Within r2SCAN, LaRhGe [No. 129] (no spin) is found to have a formation energy from the elements of -0.9 eV per atom.

Within r2SCAN, a (112̄2) slab of ScZrCoAl₃ [No. 164] is found to have a surface energy per unit area of 1.8 J/m^2.

Within r2SCAN, HfSnO₄ [No. 47] is found to have an optical dielectric constant calculated with r2SCAN of 4.25.

RbHf₅N₆ [No. 164] was studied in r2SCAN, where its crystallographic density D_x equals 11.32 g/cm3, its formation energy with respect to competing phases equals 29 meV per atom, its cohesive energy (E_coh) equals 6.82 eV per atom and its density of states at the Fermi level equals 0.17 per eV per atom.